AuCu$_6$InS$_4$ (R$\bar{3}$) (-0.5% (10$\bar{1}$0) biaxial strain) was studied in GGA-PBEsol, where its unit-cell parameter a equals 5.697 Å and its lattice parameter c equals 20.22 Å.